Q: What does HISS give for interstitial H near the monoclinic HfO₂(001)/amorphous SiO₂ interface (1.5 Å into the amorphous SiO2 from interface 1, bonded to 1 O at charge +1, bonded to 1 Si at charge -1) (remark: one site in one model; shallow levels aren't counted)?
A: The stable charge state with the Fermi level at the VBM of monoclinic HfO₂ is 1 e and the lowest-formation-energy charge state for E_F at the conduction band edge of m-HfO₂ is -1 e.